Computed values

1. melt-quenched amorphous Ge–Te–Se (30 at.% Ge, 9 at.% Te and 61 at.% Se): r²SCAN+rVV10 (remark: a learned potential made the glass; its conductivities tend to be high) Cahill-Watson-Pohl minimum thermal conductivity at room temperature 0.25 W m-1 K-1, high-temperature minimum thermal conductivity (Cahill model) 0.25 W m-1 K-1, compressional wave velocity 2.18 km/s, transverse elastic wave velocity 1.18 km/s
2. melt-quenched amorphous HfNbOx (Hf:Nb = 92:8): r²SCAN+rVV10 (remark: a learned potential made the glass) Cahill-Watson-Pohl minimum thermal conductivity at room temperature 0.92 W m-1 K-1, high-temperature minimum thermal conductivity (Cahill model) 1.0 W m-1 K-1, compressional wave velocity 4.85 km/s, transverse elastic wave velocity 2.49 km/s
3. melt-quenched amorphous AlZnOx (Al:Zn = 64:36): r²SCAN+rVV10 (remark: a learned potential made the glass) Cahill-Watson-Pohl minimum thermal conductivity at room temperature 1.2 W m-1 K-1, high-temperature minimum thermal conductivity (Cahill model) 1.4 W m-1 K-1, compressional wave velocity 6.35 km/s, transverse elastic wave velocity 3.41 km/s
4. amorphous Sb35Ge7Se58: r²SCAN+rVV10 (remark: a learned potential made the glass; its conductivities tend to be high) Cahill-Watson-Pohl minimum thermal conductivity at room temperature 0.26 W m-1 K-1, high-temperature minimum thermal conductivity (Cahill model) 0.26 W m-1 K-1, compressional wave velocity 2.24 km/s, transverse elastic wave velocity 1.17 km/s